Simulation summary

Within r2SCAN, Y3BiS6 (P2_1/m, monoclinic) is found to have a bandgap (r2SCAN, SOC not included) of 2.20 eV.